Ta$_2$Si$_3$Ge (#38) was studied in LDA (remark: doubtful: it includes the strain energy of another functional's geometry), where its formation energy equals -0.41 eV/atom.

Within HISS, indium disilicate (In$_2$Si$_2$O$_7$) (#227) is found to have a calculated widest gap near the Fermi level of 4.976 eV and a calculated gap between filled and empty levels of 4.976 eV.

Within HSE06, a neutral Fe-on-Al antisite in Fe4CoAl2 (R-3m) (28-atom cell, from the pure elements) (remark: doubtful: it includes the strain energy of another functional's geometry) is found to have a formation energy of -0.24 eV.

Within LDA, V$_\text{Si}^{0}$ in trinickel silicide (Ni$_3$Si) (#139) (calculated in a cell of 32 atoms) (remark: doubtful: the average over energy may be far from the value at the Fermi level itself, and can even change the other way) is found to have a density of states within about 0.4 eV of the Fermi level of 0.980 states/eV per atom.

Within GGA-PBEsol, Pd$_7$Cu$_5$(100) surface (#12) (7.2 Å thin film) (remark: doubtful: the cells may differ in a second way, such as a distortion that only some of them made, so their differences needn't come from the stated change) is found to have a surface energy of 1.82 J/m2.

Au$_\text{Co}$ (site 1 of 4) in Co$_4$Si$_5$ (#11) (site fraction 1/16) was studied in r²SCAN, where its density of states within about 0.4 eV of the Fermi level equals 0.235 states/eV per atom.

Within HSE06, V$_\text{Cs}^{0}$ in CsMnAs (#129) (calculated in a cell of 24 atoms) (remark: doubtful: this method may have relaxed the cell to another structure than the given one) is found to have a density of states within about 0.4 eV of the Fermi level of 0.339 states/eV per atom.

MoCo$_2$Pt(100) surface (#119) (3.7 Å thin film) was studied in r²SCAN, where its surface energy equals 2.65 J/m2.

A slab model of the (010) surface of RbAg$_2$Cl$_3$ (roughly 8 angstroms thick, using the ordered phase's crystallographic axes, outermost silver atoms replaced by gold) was studied in SCAN+rVV10, where its electron affinity equals 4.17 eV.

Within LDA, Fe$_4$Al$_3$(001) surface (#139) (9.8 Å thin film) (remark: doubtful: it includes the strain energy of another functional's geometry) is found to have a surface energy of 1.35 J/m2.

Within LDA, a neutral Cs interstitial in Cs3GeF7 (P4/mbm) (44-atom cell) is found to have a net spin moment of the cell of 1 μB and a largest spin moment on one atom of 0.701 μB.

Within LDA+U, a neutral Hg-on-Mn antisite in HgMnO3 (R-3) (40-atom cell) is found to have a calculated widest gap near the Fermi level of 0.947 eV and a calculated gap between filled and empty levels of 0.063 eV.

BaMgBiF (#129) was studied in PET-MAD-S 1.6 (machine-learned potential), where its lowest optical phonon at the zone centre (negative if imaginary) equals 54.20 cm⁻¹.

Within rVV10, a 2D slab of Ta$_2$CrS$_6$ (#12) (layer count 1) is found to have a work function of 5.42 eV.

Within HSE06, the (110) surface of V3Ag2 (I4/mmm) (4.2 Å film) is found to have a work function of 4.22 eV.

V$_\text{F}^{0}$ in HCuOF (#14) (calculated in a cell of 32 atoms) was studied in RS-DDH, where its calculated widest gap near the Fermi level equals 1.992 eV, its calculated gap between filled and empty levels equals 1.992 eV, its net spin moment of the cell equals 1 μB and its largest spin moment on one atom equals 0.779 μB.